Calculated properties

Q: What does DD-r2SCAN give for As_Si-Siᵢ in Si (net spin 0 μB at charge +3 and 1 μB at charge +2) (remark: one charge is never the lowest (negative U); the pair isn't bound at some charges)?
A: The mass-weighted displacement ΔQ between the charge states (+3/+2) is 2.78 amu^½ Å and the largest displacement of an atom between the charge states (+3/+2) is 0.47 Å.

Task: estimate the harmonic transition-state theory on r2SCAN+rVV10//rev-vdW-DF2 result for CH₃C(CH₂)CH₃(ads) → CH₃C(CH₂)CH₂(ads) + H(ads) on Al/Cu-terminated θ-CuAl₂(101) (remark: the same calculation in rev-vdW-DF2 missed its lab check on barriers; the surface itself rearranges).
Answer: log10 of the backward rate constant in s⁻¹ (300 °C, per site at unit coverages) 7.4

Task: estimate the r2SCAN result for an In atom (bonded to 5 O and 1 H; to 5 O without the defect; 2.30 Å from the defect) at an O vacancy holding one H (charge -1; as H on metal; the missing O was bonded to 1 In, 1 Ga and 1 Zn; nearest metals Ga at 1.5 Å, In at 1.9 Å, Zn at 2.4 Å, Ga at 3.4 Å and Ga at 3.6 Å) in a-InGaZnO (In:Ga:Zn = 2:1:1) (remark: such values missed their lab check, which had only other elements; a learned potential made the glass; it may ionize in a larger cell; metals trap two of the electrons, and in HSE06 such forms are almost never as stable as charge +1).
Answer: quadrupole coupling C_Q of ¹¹⁵In -313 MHz and field-gradient asymmetry η 0.61

Q: What does ωB97X-D3(BJ) give for the transition state of the gas-phase ligand exchange Ru(MeCp)2 + Al(CH3)3 → Ru(MeCp)(CH3) + Al(MeCp)(CH3)2 (singlet path, step 1 of 2)?
A: The Al-C distance (bond that the reaction forms) is 2.31 Å and the Al-C Mayer bond order (bond that the reaction forms) is 0.46.

Q: What does binary-encounter-Bethe (BEB) theory on G0W0 levels//ωB97X-D3(BJ) give for gaseous Ti(NMe2)3(OSiH3) (name: tris(dimethylamido)(siloxo)titanium) (remark: not checked against measurements)?
A: The electron-impact ionization rate coefficient (Maxwellian electrons, kT = 2 eV) is 1.2e-15 m³/s, the electron-impact ionization rate coefficient (Maxwellian electrons, kT = 3 eV) is 8.7e-15 m³/s, the electron-impact ionization rate coefficient (Maxwellian electrons, kT = 5 eV) is 5.2e-14 m³/s and the electron-impact ionization rate coefficient (Maxwellian electrons, kT = 10 eV) is 2.6e-13 m³/s.

Q: What does ωB97X-D3(BJ) give for the TS of the protolysis BBr(NH₂)₂(g) + NH₃(g) → B(NH₂)₃(g) + HBr(g) (singlet path)?
A: The H-Br distance (forming bond) is 2.25 Å and the H-Br Mayer bond order (forming bond) is 0.15.

Q: What does HSE06 ΔSCF on r2SCAN geometries give for N_O-Ti_In in cubic In₂O₃ (charge +2, on the In site with 6 O at 2.13 to 2.23 Å, atom: O with 1 N at 1.51 Å, 1 Ti at 1.99 Å and 2 In at 2.46 to 2.48 Å, 1.5 Å from the defect) (remark: such values missed their lab check)?
A: The core-level O 1s binding-energy shift (relative to the perfect crystal) is 2.58 eV.

Q: What does HSE06 at r2SCAN's lattice give for N_O in ordered Hf₀.₅Zr₀.₅O₂ [Pc] (polar orthorhombic phase, Hf and Zr in alternate (001) planes, charge +2, at a 3-fold site of O, C1 symmetry, local vibrational mode: the only one, mainly a stretch of O-N) (remark: its lab check passed, but had no case like this)?
A: The harmonic wavenumber is 1051 cm-1.

Task: estimate the HSE06 result for Mn_Ga-Fᵢ in Ga1 N1 (charge +1, spin 1, about Cs symmetry, nucleus: N with 1 Mn at 1.91 Å and 3 Ga at 1.94 to 2.06 Å, 1.91 Å from the atom with the most spin) (remark: may be spin-contaminated).
Answer: isotropic ¹⁴N hyperfine coupling a -4.41 MHz, axial ¹⁴N hyperfine coupling b (A∥ = a + 2b) -5.33 MHz, quadrupole coupling eQVzz/h of ¹⁴N 2.52 MHz, field-gradient asymmetry η 0.59, net spin on the atom (in its Voronoi cell) -0.217 electrons and net s spin on the atom (in its PAW sphere) -0.007 electrons

Task: estimate the LAK on r2SCAN geometries result for an O atom (bonded to 3 In and 1 Zn at 2.02 to 2.18 Å) in a-InGaZnO (In:Ga:Zn = 4:1:1) (defect-free, quenched sample 5) (remark: such values missed their lab check; a learned potential made the glass).
Answer: quadrupole coupling C_Q of ¹⁷O -2.56 MHz

Task: estimate the r2SCAN+rVV10 result for TiO₂ (anatase) with mixed substitutional and interstitial B doping (3 in place of Ti and 1 interstitial per 16 f.u.) (lowest arrangement found, stress-free, space group P1) (remark: not checked against measurements).
Answer: mean bond length of Ti 1.928 Å, shortest bond of Ti 1.762 Å, effective coordination number of Ti 5.4, largest displacement of Ti from its ideal site 0.51 Å, mean bond length of B 1.397 Å and shortest bond of B 1.336 Å

Task: estimate the HSE06 result for boron in place of silicon close to where SiO₂ meets the polar surfaces of the 4H polytype of SiC (1.5 Å into the 4H-SiC from interface 2, the C face, (000-1), of 4H-SiC against SiO2, at a site bonded to 4 C) (remark: one site in one model).
Answer: net spin moment (charge state -1) 0.00 μB, length of the B atom's shortest bond, to C (charge state -1) 1.739 Å and intrinsic atomic orbital (IAO) charge of the B atom (charge state -1) 0.06 e

Q: What does LAK on r2SCAN geometries give for an O atom (bonded to 2 In and 1 Zn at 1.94 to 2.11 Å) in amorphous InGaZnO₄ generated with a cooling rate of 3 K/ps (defect-free, quenched sample 6) (remark: such values missed their lab check; a learned potential made the glass)?
A: The quadrupole coupling C_Q of ¹⁷O is 5.13 MHz.

Q: What does LAK on r2SCAN geometries give for an O atom (bonded to 1 In, 1 Ga and 1 Zn at 1.86 to 2.19 Å) in a-InGaZnO (In:Ga:Zn = 3:1:1) (defect-free, quenched sample 8) (remark: such values missed their lab check; a learned potential made the glass)?
A: The quadrupole coupling C_Q of ¹⁷O is 4.72 MHz.

Q: What does RPBE//rev-vdW-DF2 give for CH₂CHCH* + O* -> CH₂CCH* + OH* on Rh (100) (remark: not checked against measurements)?
A: The reaction energy (each species adsorbed separately) is -0.49 eV.

Task: estimate the r2SCAN result for the substitutional Al-Ti pair (both on Ru sites) in Ru [P6₃/mmc] (96-site supercell, 5.05 Å apart, on lattice sites 5.06 Å apart, sharing 1 host neighbour) (remark: this method missed its lab check on indium's pairs in Cu and Ag).
Answer: binding energy (positive if they attract) 0.043 eV

Task: estimate the r2SCAN molecular dynamics result for one impact of a neutral 5 eV O atom on clean (100) surface of TiN (incident along the normal, aimed at a point 0.1 Å from the highest Ti atom, on a line that passes 0.10 Å from Ti 0.2 Å below the top and 0.10 Å from N 2.2 Å below the top, slab at 0 K, at the moment of the greatest force on the projectile) (remark: the total energy wasn't well conserved; one trajectory, not a mean).
Answer: kinetic energy of the projectile 0.02 eV

Task: estimate the r2SCAN+rVV10 result for an O atom (bonded to C) of intact adsorbed CO on bare Si0.5Ge0.5(100), with buckled dimers (p(2×2)) (coverage 0.82 per nm²) (remark: one random arrangement of the alloy).
Answer: bond length O-C 1.14 Å and height above the adsorbate-free surface's top heavy atom 1.8 Å

Q: What does r2SCAN give for cleavage on the (10-10) plane of TaN [P-62m] (ε-phase structure, cut between atomic planes 1.50 Å apart, with Ta and N outermost on one side and Ta on the other) (remark: r2SCAN probably overstates the clean faces' magnetism)?
A: The largest atomic magnetic moment (at a rigid opening of 1.9 Å) is 0.40 μB, the largest atomic magnetic moment (at a rigid opening of 2.6 Å) is 0.41 μB, the largest atomic magnetic moment (at a rigid opening of 3.6 Å) is 0.43 μB and the largest atomic magnetic moment (rigidly separated, far apart) is 0.43 μB.

Q: What does PBE0-D3(BJ) on r2SCAN+rVV10 geometries give for the reaction Zn-O + NH3 → Zn-NH2 + H-O of one molecule with one Zn-O bond in Zn₂SiO₄ glass (at one 2.07 Å bond picked as typical, with the attacked Zn bonded to 4 O, and the leaving O to 1 Si and 3 Zn at angles of 98°, 113° and 121° to the bond) (remark: a learned potential made the glass)?
A: The calculated gap of the cell at Γ (before the molecule comes) is 4.84 eV, the calculated gap of the cell at Γ (with the molecule beside it, before it reacts) is 4.79 eV, the calculated gap of the cell at Γ (at the transition state) is 4.40 eV and the calculated gap of the cell at Γ (in the product) is 4.27 eV.

Task: estimate the PBE0-D3(BJ)/SMD//B3LYP-D4 result for the aqueous cleavage of the Ge-O bond of Ge(GeH3)3-OH (a cluster model of germanium) by water (3 further explicit waters, in pure water, associative path) (remark: this method missed its lab check).
Answer: Gibbs energy of the reactant complex relative to the separated reactants (25 °C) 7.6 kJ/mol, Gibbs energy of the intermediate relative to the separated reactants (adduct, 25 °C) 107.8 kJ/mol and Gibbs energy of the product complex relative to the separated reactants (25 °C) 9.1 kJ/mol

Q: What does r2SCAN give for Mg_Hf near the a-HfO₂/a-SiO₂ interface (0.2 Å into the amorphous SiO2 from interface 2, at a site bonded to 7 O, Fermi level at the VBM of amorphous HfO2, against hcp Mg and hcp Hf) (remark: one site in one model; not converged with the cell's size; not checked against measurements)?
A: The formation energy (charge -2) is 7.22 eV.

Task: estimate the harmonic transition-state theory on RPBE//rev-vdW-DF2 result for the reaction TiCp2* → Ti(cyclo[CCHCHCHCH])(Cp)* + H* on Si-terminated C49-TiSi2(021) (axes a < c < b) (remark: the surface itself rearranges).
Answer: log10 of the forward rate constant in s⁻¹ (200 °C) 10.6, log10 of the forward rate constant in s⁻¹ (300 °C) 11.0, log10 of the forward rate constant in s⁻¹ (400 °C) 11.3 and log10 of the backward rate constant in s⁻¹ (300 °C, per site at unit coverages) 2.1

Q: What does LAK give for Mg on Hf's site in a stack of monoclinic HfO2(010) between Mo(110) electrodes with 5.6 more O per nm² (10.6 Å from the electrode's outer plane at interface 2, in the monoclinic HfO2, at a site bonded to 7 O, 9.4×10¹³ per cm²) (remark: one site in one model)?
A: The charge state at the electrode's Fermi level is -2 e, the number of Bader electrons that the electrode gains from the defect is -0.79 and the Bader charge of the Mg atom is 1.78 e.

Q: What does harmonic transition-state theory on r2SCAN+rVV10//rev-vdW-DF2 give for the reaction Hf(MeCp)(NH)* → Hf(MeCp)N* + H* on Hf/N-terminated HfN(100) (remark: the same calculation in rev-vdW-DF2 missed its lab check on barriers; the barrier may be too low, as DFT didn't follow the whole path)?
A: The log10 of the forward rate constant in s⁻¹ (200 °C) is 3.1, the log10 of the forward rate constant in s⁻¹ (300 °C) is 4.7, the log10 of the forward rate constant in s⁻¹ (400 °C) is 5.9 and the log10 of the backward rate constant in s⁻¹ (300 °C, per site at unit coverages) is 6.7.

Q: What does RPBE on rescaled rev-vdW-DF2 geometries give for Nb in place of one Cu atom 1.8 Å below the Cu(100) surface (remark: the same calculation in rev-vdW-DF2 missed its lab check on pure metals)?
A: The substitution energy (Nb taken from solid Nb, Cu returned to solid Cu) is 1.01 eV and the segregation energy (from the like site 5.4 Å deep, negative if this site is favored) is -0.06 eV.

Q: What does binary-encounter-Bethe (BEB) theory on G0W0 levels//ωB97X-D3(BJ) give for gaseous WCpH (name: (cyclopentadienyl)hydridotungsten) (remark: not checked against measurements)?
A: The total electron-impact ionization cross section at 8 eV is 0.698 Å², the total electron-impact ionization cross section at 10 eV is 1.86 Å², the total electron-impact ionization cross section at 12 eV is 3.59 Å², the total electron-impact ionization cross section at 15 eV is 6.18 Å², the total electron-impact ionization cross section at 20 eV is 10.3 Å² and the total electron-impact ionization cross section at 30 eV is 15.8 Å².

Q: What does rev-vdW-DF2 give for the reaction SiH(CH₃)₃* → Si(CH₃)₃* + H* on Ir(111) precovered with 1.9 hfac per nm² (1.61 nm² cell, hfac: hexafluoroacetylacetonate) (remark: this method missed its lab check on clean surfaces' barriers; any barrier to entering the layer is left out)?
A: The energy of the transition state relative to the gas-phase reactant is -0.58 eV.

Task: estimate the r2SCAN ΔSCF on HSE06 geometries result for an O atom (bonded to 1 Si at 1.61 Å and 1 Hf at 1.98 Å with an angle of 155°; 3.2 Å from the defect's centre; 0.9 Å into the amorphous HfO2 from the interface) at a Si dangling bond (backed by three Si) (charge 0; spin moment 1 μB; 0.7 Å into the Si from the interface) in a stack of HfO₂/Si(001) interface (remark: atoms' shifts narrowly missed their lab check; one small model of the interface; the mean of any spin-split line).
Answer: core-level O 1s binding-energy shift (relative to the mean line inside the amorphous HfO2 without the defect) -0.15 eV

Q: What does PBEsol ΔSCF on r2SCAN+rVV10 geometries give for a surface Al atom (bonded to 3 N, and to O of the adsorbate; level with the adsorbate-free surface's top heavy atom; Al-N 1.78 to 1.91 Å, Al-adsorbate O 1.82 Å) beside intact adsorbed Mo(CO)6 on bare AlN(10-10) (coverage 1.08 per nm²) (remark: its lab check passed, but had no case like this; its calibration, in a metal, may not carry over; a bond of the surface opens)?
A: The core-level Al 2p3/2 binding energy (from the vacuum level of the adsorbate-free surface, calibrated to one measured line) is 77.54 eV.

Task: estimate the r2SCAN result for an O atom (bonded to 1 Ga and 3 Zn; 3.17 Å from the defect) at interstitial H (charge -1; as a hydroxyl; nearest metals Zn at 2.6 Å, Zn at 2.6 Å, Zn at 2.6 Å, Ga at 2.6 Å and Zn at 2.8 Å) in a-InGaZnO (In:Ga:Zn = 1:3:6) (remark: not checked against measurements; a learned potential made the glass; it may ionize in a larger cell; metals trap two of the electrons, and in HSE06 such forms are almost never as stable as charge +1; includes a lasting rearrangement of the glass; without the cell's charged background, about 0.2 eV higher per unit of positive charge; with the core hole its sign may differ).
Answer: initial-state O 1s binding-energy shift (relative to its element's mean in the defect-free film) -0.05 eV and initial-state O 1s binding-energy shift (relative to the same atom without the defect) -0.34 eV

Q: What does PBEsol (partly with r2SCAN force constants) + T-matrix give for oxygen vacancies in α-Ga₂O₃ (charge +2) (remark: not checked against measurements; the defect's scattering is probably a little low; a charged defect's resonance can depend on the cell's size; the change in the bonds probably reaches beyond the atoms calculated; a lower structure may have been missed; this charge state may not be the stable one)?
A: The lowest resonant phonon-scattering frequency (sharp or broad, from the scattering phase shifts) is 3.3 THz.